DFT results

Formula & System & Functional & Remark & Result \\
\hline
Mo(110) with 0.9×10¹⁴ O/cm² on its terrace & etch step *MoO + *O → MoO2(g) (the Mo is an adatom, and takes O from the terrace), lateral cell area of 1.12 nm² & rev-vdW-DF2//r2SCAN+rVV10 & not checked against measurements; its electronic state is in doubt; other bonds change too & reaction energy (to the adsorbed products, before desorption) 0.08 eV \\
AlH$_3$Cl(ads) → AlH$_3$(ads) + Cl(ads) on the Ir(111) surface & - & RPBE//rev-vdW-DF2 & this method puts whole depositions too far uphill; a bond is so stretched that an adsorbate may be little more than its pieces & reaction energy (each species adsorbed separately) 1.36 eV \\
amorphous HfO2 with 6.7 OH per nm² & reaction O-[C6H11]* + HfCl4 → O-HfCl3* + [C6H11]Cl at a full inhibitor layer of 3-hexyne (bound by hexyne + H* → C6H11*; 2.5 per nm²), 1.19 nm² cell & HSE06-D3(BJ)//r2SCAN+rVV10 & not checked against measurements; one patch of a glass that a learned potential made; the separated products may be too high & reaction energy (from the separated reactants to the separated products) -0.57 eV \\
reaction Rh(acac)3* + O* → Rh(acac)2* + CH3C(O)2CHC(CH3)O* on Rh(111) & acac: acetylacetonate & optB88-vdW//rev-vdW-DF2 & this method puts whole depositions too far uphill & reaction energy (each species adsorbed separately) -0.26 eV \\
a-Si$_3$N$_4$ slab terminated by NH$_2$ (4.3 nm⁻²) and NH (4.3 nm⁻²) & reaction N-H* + Si(nBu)(OH)3 → N-Si(nBu)(OH)2* + H2O (Si(nBu)(OH)3 = butyltrihydroxysilane), lateral cell area: 1.16 nm² & optB88-vdW//r2SCAN+rVV10 & not checked against measurements; its edge-sharing tetrahedra may be unusually reactive; one patch of a glass that a learned potential made; the slab has a lower form & reaction energy (from the separated reactants to the adsorbed products) -0.96 eV; reaction energy (from the separated reactants to the separated products) -0.40 eV; desorption energy of the gaseous product 0.56 eV \\
surface reaction RhCl(PF3)2* → Rh(PF3)2* + Cl* on the Si-terminated MnP-type RhSi(011) surface (axes b < a < c) & - & rev-vdW-DF2 & this method puts whole depositions too far uphill & reaction energy (each species adsorbed separately) -0.58 eV \\
clean (0001) facet of Ru & reaction CF3COOH → O2CCF3* + H*, lateral cell area: 1.01 nm² & r2SCAN+rVV10 & not checked against measurements & reaction energy (from the separated reactants to the adsorbed products, with the surface annealed) -2.29 eV \\
WOCl$_4$ + Zn → WOCl$_3$ + ZnCl reaction with all species adsorbed on W(110) & - & optB88-vdW//rev-vdW-DF2 & this method puts whole depositions too far uphill & reaction energy (each species adsorbed separately) -0.76 eV \\
amorphous WO$_3$ with 4.1 OH/nm² (model of the native oxide on W) & reaction [C4H9S]* + MoCl5 → Cl* + [C4H9S]MoCl4 at a full inhibitor layer of butanethiol (bound by BuSH + OH* → C4H9S* + H2O; 4.1 per nm²), lateral cell area: 1.46 nm² & HSE06-D3(BJ)//r2SCAN+rVV10 & not checked against measurements; a structure isn't fully relaxed; one patch of a glass that a learned potential made; other bonds change too & reaction energy (from the separated reactants to the adsorbed products) -0.40 eV \\
otherwise H-covered Si(001)-2×1 with rebonded SB steps & reaction Cl* + H* → HCl(g) (recombinative desorption) at two neighbouring rebonded atoms at a step's foot (Ge-Cl and Ge-H), 4.73 nm² cell & RPBE//r2SCAN+rVV10 & not checked against measurements & reaction energy (to the separated products) 1.91 eV \\
amorphous Na2Si2O5 & reaction Si-O + H2O → Si-OH + H-O of one molecule with one Si-O bond, at one 1.67 Å bond picked for a low product, with the attacked Si bonded to 4 O, and the leaving O to 2 Si and 1 Na at angles of 92° and 150° to the bond & PBE0-D3(BJ) on r2SCAN+rVV10 geometries & the same calculation in r2SCAN+rVV10 missed its lab check on reaction energies; a learned potential made the glass; other bonds change too; the search is unsure in glasses with a metal & reaction energy (from the free gas and the empty glass, negative if favourable) -1.34 eV \\
OH-terminated amorphous Al$_2$O$_3$ (7.2 OH nm⁻²) & reaction C3H7Cl2Si* + H* → C3H8 + Cl2Si* at a full inhibitor layer of trichloro(propyl)silane (bound by Si(nPr)Cl3 + H* → SiC3H7Cl2* + HCl; 2.7 per nm²), lateral cell area: 1.11 nm² & ωB97M-V//r2SCAN+rVV10 & r2SCAN+rVV10 missed its lab check on layers' densities and losses; one patch of a glass that a learned potential made; the slab has a lower form & reaction energy (to the adsorbed products) 2.37 eV; reaction energy (to the separated products) 2.42 eV; desorption energy of the gaseous product 0.05 eV \\
reaction Co(iPr-amd)* → Co* + iPr-amd* on Co/Si-terminated CoSi(100) & iPr-amd: N,N'-diisopropylacetamidinate & RPBE//rev-vdW-DF2 & this method puts whole depositions too far uphill & reaction energy (each species adsorbed separately) 0.13 eV \\
SiF$_3$I* ⟶ SiF$_3$* + I* at the Si-terminated (011) facet of PtSi (lattice constants b < a < c) & - & optB88-vdW//rev-vdW-DF2 & not checked against measurements & reaction energy (each species adsorbed separately) -1.46 eV \\
organosilicate glass (SiCOH) with one methyl group to three Si (modelled as Si30C10O55H30) & reaction Si-O + H2 → Si-H + H-O of one molecule with one Si-O bond, mean over 3 typical bonds & PBE0-D3(BJ) on r2SCAN+rVV10 geometries & the same calculation in r2SCAN+rVV10 missed its lab check on reaction energies; the glass is a bond-switching model & reaction energy (from the free gas and the empty glass, negative if favourable) 1.30 eV \\
the reaction TaI2* + H* → TaI* + HI* on Al-terminated Al3Ta(110) & - & RPBE//rev-vdW-DF2 & this method puts whole depositions too far uphill & reaction energy (each species adsorbed separately) 1.74 eV \\
HCl* + O* → OH* + Cl* on the silicon-terminated (112) surface of tetragonal MoSi$_2$ & - & rev-vdW-DF2 & not checked against measurements & reaction energy (each species adsorbed separately) -1.68 eV \\
dissociation of Al(CH$_3$CH(CH$_2$)CH$_3$)Br$_2$* into Al(CH$_3$CH(CH$_2$)CH$_3$)Br* and Br* on Al-terminated γ-TiAl(110) & - & r2SCAN+rVV10//rev-vdW-DF2 & this method puts whole depositions too far uphill; the slab's lower magnetic state isn't used & reaction energy (each species adsorbed separately) 0.14 eV \\
cyclo[CH(SiH$_2$)CHCHCHCH](ads) → cyclo[CH(SiH)CHCHCHCH](ads) + H(ads) on the mixed Ru/Si-terminated (110) surface of CsCl-structured RuSi & - & r2SCAN+rVV10//rev-vdW-DF2 & not checked against measurements & reaction energy (each species adsorbed separately) 0.20 eV \\
SiHI(ads) → SiH(ads) + I(ads) on Si-terminated tetragonal WSi$_2$(112) & - & r2SCAN+rVV10//rev-vdW-DF2 & not checked against measurements & reaction energy (each species adsorbed separately) -0.36 eV \\
the reaction Co(CH3CH(CH2)CH3)(tmeda)Cl* → Co(tmeda)Cl* + CH3CH(CH2)CH3* on Al/Co-terminated CoAl(110) & tmeda: tetramethylethylenediamine & RPBE//rev-vdW-DF2 & this method puts whole depositions too far uphill; a bond is so stretched that an adsorbate may be little more than its pieces & reaction energy (each species adsorbed separately) -0.63 eV \\
clean InN(11-20) surface & reaction Zn (adatom) + In (top layer) → Zn (top layer) + In (adatom) (an adatom's exchange into the top layer), 1.40 nm² slab cell & r2SCAN+rVV10 & not checked against measurements & reaction energy -0.43 eV \\
clean TiC(100) & reaction MoO2Cl2 → MoOCl2* + O*, lateral cell area: 1.21 nm² & r2SCAN+rVV10 & not checked against measurements; a structure isn't fully relaxed & reaction energy (from the separated reactants to the adsorbed products) -2.30 eV \\
the reaction Ti(CH3)* + H* → Ti* + CH4* on Si-terminated C49-TiSi2(021) (axes a < c < b) & - & RPBE//rev-vdW-DF2 & this method puts whole depositions too far uphill & reaction energy (each species adsorbed separately) -0.12 eV \\